[r2SCAN meta-GGA] Rh2ZnGe [P4/mmm], (110) surface, 6.4 Å film: mean nearest-neighbor separation = 2.526 Å, slab thickness between the outermost nuclei = 4.531 Å, minimum distance between any two atoms = 2.453 Å
[r2SCAN meta-GGA] Zr6AlAs2 [P-62m], (10-10) surface, 6.3 Å film: mean nearest-neighbor separation = 2.757 Å, slab thickness between the outermost nuclei = 4.605 Å, minimum distance between any two atoms = 2.720 Å
[GGA-PBEsol] La₃Pd₃Ge, film with its surfaces parallel to the (010) planes, approximately 9 Å thick, indexed in the ordered unit cell, with Lu on the outermost La sites: mean nearest-neighbor separation = 2.720 Å, out-of-plane distance between the outermost atoms = 6.859 Å, d_NN between a substituted site and the rest of the film = 2.848 Å
[r2SCAN meta-GGA] CaTl₃ [Pm-3m], (111) face, slab thickness = 5.5 Å: mean nearest-neighbor separation = 3.276 Å, slab thickness between the outermost nuclei = 2.887 Å, minimum distance between any two atoms = 3.251 Å
[GGA-PBEsol] Ir₆NiGa₅ [Immm], (001) face, slab thickness = 6.4 Å: mean nearest-neighbor separation = 2.542 Å, slab thickness between the outermost nuclei = 4.728 Å, minimum distance between any two atoms = 2.475 Å
[r2SCAN meta-GGA] Sc₄RhPd₂Ag [R-3m], (10-10) face, slab thickness = 4.0 Å: mean nearest-neighbor separation = 2.603 Å, slab thickness between the outermost nuclei = 2.954 Å, minimum distance between any two atoms = 2.403 Å
[GGA-PBEsol] FeCo6Ni2, (001) film, about 10 Å thick (on the ordered crystal's own axes), with Pt for the outermost Co: mean nearest-neighbor separation = 2.424 Å, out-of-plane distance between the outermost atoms = 9.170 Å, d_NN between a substituted site and the rest of the film = 2.387 Å
[HSE06 hybrid DFT] GaO [Immm], (010) face, slab thickness = 9.9 Å: mean nearest-neighbor separation = 1.925 Å, slab thickness between the outermost nuclei = 7.904 Å, minimum distance between any two atoms = 1.892 Å